Simulation summary

We ran unimolecular rate theory on PBE0-D3(BJ) on gaseous Pt(CH2CHCH2)2 (10 Pa in 100 Pa N2) (remark: the same calculation in ωB97M-V missed its lab check on main-group rates) and found that its log10 of the upper-bound overall first-order rate of one-step unimolecular decomposition in s⁻¹ at 100 °C is -19.2, its log10 of the upper-bound overall first-order rate of one-step unimolecular decomposition in s⁻¹ at 200 °C is -10.9, its log10 of the upper-bound overall first-order rate of one-step unimolecular decomposition in s⁻¹ at 300 °C is -5.5, its log10 of the upper-bound overall first-order rate of one-step unimolecular decomposition in s⁻¹ at 400 °C is -1.8 and its temperature giving an upper bound of 0.01 s⁻¹ on the total first-order rate constant for one-step unimolecular decomposition is 395 °C.
We ran unimolecular rate theory on CCSD(T)//PBE0-D3(BJ) on gaseous WO2F (10 Pa in 100 Pa of N2) (remark: the same calculation in ωB97M-V missed its lab check on main-group rates) and found that its log10 of the upper-bound overall first-order rate of one-step unimolecular decomposition in s⁻¹ at 100 °C is -67.1, its log10 of the upper-bound overall first-order rate of one-step unimolecular decomposition in s⁻¹ at 200 °C is -50.1, its log10 of the upper-bound overall first-order rate of one-step unimolecular decomposition in s⁻¹ at 300 °C is -39.2 and its log10 of the upper-bound overall first-order rate of one-step unimolecular decomposition in s⁻¹ at 400 °C is -31.5.